{"formula": "freestanding (-111)-oriented monoclinic HfO2 (P21/c) thin film with a thickness of 6 cation layers", "case": "yttrium doping in the second cation plane, 2 Y in place of Hf plus 1 O vacancy per 44 Å², bare surfaces", "xc": "r2SCAN on r2SCAN+rVV10 geometries", "remark": "not checked against measurements; includes a move of the O vacancy to the surface", "ΔE_sol (host + bixbyite Y2O3 → doped host + monoclinic HfO2) [eV per Y]": 0.314, "change in vacuum-level discontinuity on dopant incorporation (surface near the dopants minus remote surface) [eV]": -0.85}
{"formula": "substrate-free ZrO2 film 6 cation layers thick, cut parallel to the (001) plane of the antipolar Pbca crystal", "case": "2 Y on Zr sites and 1 O vacancy per 53 Å² cell, dopants in the innermost layers, clean surfaces, indices of the 10.1 × 5.3 × 5.1 Å bulk cell", "xc": "r2SCAN+rVV10", "remark": "not checked against measurements; the doped film is only metastable; includes a rearrangement of a face", "ΔE_sol (host + bixbyite Y2O3 → doped host + monoclinic ZrO2) [eV per Y]": 0.340, "absolute change in vacuum-level offset upon doping [eV]": 0.42}
{"formula": "free-standing Hf0.5Zr0.5O2 slab (parent phase: polar orthorhombic Pca21, orientation: (111), cation layers: 6)", "case": "P ∥ c, Hf/Zr layer-ordered, 1×2 supercell, passivated by 2 OH⁻ on the +P face and 2 H⁺ on the −P face, 2 Y_Hf + 1 V_O per 91 Å², dopants in the top cation layer of the −P face", "xc": "r2SCAN on r2SCAN+rVV10 geometries", "remark": "not checked against measurements; includes a lasting rearrangement of the host", "ΔE_sol (host + bixbyite Y2O3 → doped host + monoclinic HfO2) [eV per Y]": -0.715}